Calculated properties

## YAlSi2 in P-3m1, (10-12) surface
PET-MAD results
transition-state energy for splitting H2 by a learned potential, which relaxed the structures: 0.32 eV
adsorption energy of whole H2 by a learned potential, which relaxed the structures: -0.20 eV
energy of H2's fragments side by side by a learned potential, which relaxed the structures: -1.14 eV

## D022 NbAl3(112) slab
PET-MAD results
transition-state energy for splitting H2 by a learned potential, which relaxed the structures: -0.56 eV
adsorption energy of whole H2 by a learned potential, which relaxed the structures: -0.78 eV
energy of H2's fragments side by side by a learned potential, which relaxed the structures: -1.16 eV

## ZrBeSi in P63/mmc, (10-12) surface
PET-MAD results
transition-state energy for splitting H2 by a learned potential, which relaxed the structures: -0.40 eV
adsorption energy of whole H2 by a learned potential, which relaxed the structures: -0.52 eV
energy of H2's fragments side by side by a learned potential, which relaxed the structures: -2.52 eV

## rhombohedral yttrium thorium phosphide (YThP2) in No. 166, (10-14) surface plane
PET-MAD results
transition-state energy for splitting H2 by a learned potential, which relaxed the structures: 0.82 eV
energy of H2's fragments side by side by a learned potential, which relaxed the structures: 0.36 eV